Computed values

- Mg2SeTe (Pmc2_1), Pm ordering, 67% unlike pairs: DFT-PBEsol (remark: doubtful: a label or description may not fit the structure that was computed) energy relative to the ordered P3m1 structure -11.79 meV atom⁻¹